Crystal & Symmetry & Case & Method & Remark & Result \\
\hline
BeCaSiO₄ & #82 & - & at 0 K, r2SCAN & - & largest clamped electro-optic coefficient 2.31 pm/V; maximum clamped electro-optic figure of merit n³r 10.6 pm/V; maximum clamped n³r/ε (ε along the applied field) 1.07 pm/V \\
MoTa₂SnS₆ & #187 & wavelength: 633, thickness: 10 & r2SCAN, for the best-conducting or the mean polarisation & - & lowest plasmon energy (best-conducting or mean polarization) 1.37 eV \\
cupric selenide & #59 & - & r2SCAN+rVV10, for the best-conducting or the mean polarisation & - & lowest plasmon energy (best-conducting or mean polarization) 2.73 eV \\
InZrTe2 & P-6m2 & - & r²SCAN & the magnetic order is undecided & largest local moment 0.49 Bohr magnetons; spontaneous magnetization 0.09 T; modulus of the electron spin polarization P(EF) 49 %; energy gain of the FM state over the most stable alternative spin configuration 3.8 meV per magnetic atom \\